At the DFT-r2SCAN level, a neutral Nb-on-Al antisite (site 3 of 5) in Nb2MoAl9 in C2/m (36-atom cell, from the pure elements) shows a formation energy of 1.92 eV.
According to DFT-HSE06, a neutral Nb vacancy (site 4 of 5) in Nb14WZn in P4/mmm (32-atom cell, from the pure elements) (remark: doubtful: it includes the strain energy of another functional's geometry) has a formation energy of 3.62 eV.
According to DFT-r2SCAN, a neutral Cu antisite on the Pt site in Pt2Cu3Zn3 in Pmmm, No. 47 (32-atom supercell, referenced to the pure elements) has a formation energy of 1.32 eV.
At the PET-OMat-S (machine-learned potential) level, a neutral Pt vacancy (next to 3 Pt) in Ba2Pt3Ga in Pmm2, No. 25 (24-atom supercell, referenced to the pure elements) shows a formation energy of 0.97 eV.
At the r2SCAN+D3(BJ) level, a neutral H vacancy (site 3 of 3) in LiH3NI in P21, No. 4 (24-atom supercell, referenced to the pure elements) shows a formation energy of 2.55 eV.
At the DFT-PBEsol level, a neutral Sc vacancy (14-fold site) in Sc3Ir2Cu in Cmmm, No. 65 (24-atom supercell, referenced to the pure elements) shows a formation energy of 3.67 eV.
According to DFT-r2SCAN, a neutral Al vacancy in Ca2Rh4AlSi3 in P-4m2 (40-atom cell, from the pure elements) (remark: doubtful) has a formation energy of 1.36 eV.
According to DFT-PBEsol, a neutral Si vacancy (site 3 of 8) in Sn3Si8C3 in Cm, No. 8 (42-atom supercell, referenced to the pure elements) has a formation energy of -0.47 eV.
According to PET-MAD-S 1.6 (machine-learned potential), a neutral Si vacancy (site 2 of 3) in Ru6ZnSi5 in C2/m, No. 12 (24-atom supercell, referenced to the pure elements) has a formation energy of 3.11 eV.
According to DFT-HSE06, a neutral H interstitial in La2H5 in I41/amd (28-atom cell, H-rich) (remark: doubtful: it includes the strain energy of another functional's geometry) has a formation energy of -0.27 eV.
According to PET-OMat-S (machine-learned potential), a neutral Ca vacancy in Ca2SnBi4 in I4/mmm, No. 139 (28-atom supercell, referenced to the pure elements) has a formation energy of 1.98 eV.
At the DFT-HSE06 level, a neutral Nb-on-Hf antisite (site 1 of 2) in HfNbN2 in P-6m2 (48-atom cell, from the pure elements) (remark: doubtful: it includes the strain energy of another functional's geometry) shows a formation energy of 0.81 eV.
At the DFT (LDA) level, a neutral P antisite on the Ga site (site 2 of 7) in Ga7P6As in R3m, No. 160 (42-atom supercell, referenced to the pure elements) (remark: doubtful: it includes the strain energy of another functional's geometry) shows a formation energy of 2.67 eV.
At the DFT-r2SCAN level, a neutral Pd vacancy (site 3 of 3) in Pd5Au2Cu in Pbam, No. 55 (32-atom supercell, referenced to the pure elements) shows a formation energy of 1.16 eV.
At the PET-OMat-S (machine-learned potential) level, a neutral Pd-on-Ag antisite (next to 2 Ag, 8 Pd and 2 Sn) in Pd6Ag5Sn in P2/m (24-atom cell, from the pure elements) shows a formation energy of 0.00 eV.
At the DFT-r2SCAN level, a neutral interstitial He atom in WPt6Zn in P4/mmm, No. 123 (32-atom supercell, referenced to the pure elements) shows a formation energy of 4.37 eV.
At the rVV10 level, a neutral Te vacancy (site 2 of 8) in W2TiMoTe8 in P3m1, No. 156 (36-atom supercell, referenced to the pure elements) shows a formation energy of 2.12 eV.
At the DFT-PBEsol level, a neutral In-on-Cu antisite (site 3 of 3) in MgCu9In2 in C2/m (36-atom cell, from the pure elements) (remark: doubtful: it relaxed to a cell whose proportions differ from the given one's by over 8%) shows a formation energy of 0.36 eV.
At the DFT (LDA) level, a neutral O vacancy (4-fold site) in SrCO3 in Imm2, No. 44 (30-atom supercell, referenced to the pure elements) (remark: doubtful: it includes the strain energy of another functional's geometry) shows a formation energy of 5.23 eV.
At the DFT-HSE06 level, a neutral Au vacancy in Ba2AuCu in Amm2 (24-atom cell, from the pure elements) (remark: doubtful: it includes the strain energy of another functional's geometry) shows a formation energy of 1.67 eV.
According to PET-OMat-S (machine-learned potential), a neutral Sn vacancy in Hf2Fe3Sn in P63/mmc, No. 194 (36-atom supercell, referenced to the pure elements) has a formation energy of 2.71 eV.
According to PET-OMat-S (machine-learned potential), a neutral Ge vacancy (site 13 of 13) in SnGe13 in R3m, No. 160 (42-atom simulation cell, Sn-rich chemical potentials) has a formation energy of 0.86 eV.
According to SCAN+rVV10, a neutral Al antisite on the P site (site 2 of 2) in ordered Ga0.5Al2.5N2P in Cm, No. 8 (24-atom supercell, referenced to the pure elements) (remark: doubtful: it includes the strain energy of another functional's geometry) has a formation energy of 4.29 eV.
At the DFT-r2SCAN level, the neutral Te self-interstitial in Mo3ReS6Te2 in Pmm2, No. 25 (24-atom supercell, referenced to the pure elements) (remark: doubtful: it includes the strain energy of another functional's geometry) shows a formation energy of 3.57 eV.